We ran harmonic transition-state theory on RPBE//rev-vdW-DF2 on adsorbed acetylacetonate decomposing to CH3C(O)CC(CH3)O* + H* on an Co/Si-terminated CoSi2(110) slab (acac: acetylacetonate) and found that its log10(kf/s⁻¹) at 200 °C is 7.3, its log10(kf/s⁻¹) at 300 °C is 8.4 and its log10(kf/s⁻¹) at 400 °C is 9.2.

We ran harmonic transition-state theory on r²SCAN+rVV10//rev-vdW-DF2 on the reaction Ta(HN(CH3)2)(N(CH3)2)4(NH)* → Ta(N(CH3)2)4(NH)* + HN(CH3)2* on N-terminated ε-TaN(10-11) (remark: the same calculation in rev-vdW-DF2 missed its lab check on barriers) and found that its log10(kf/s⁻¹) at 200 °C is 11.7, its log10(kf/s⁻¹) at 300 °C is 12.1, its log10(kf/s⁻¹) at 400 °C is 12.4 and its log₁₀(k_−1/s⁻¹), reverse step, per site with θ = 1 for each reacting adsorbate, T = 300 °C is -17.8.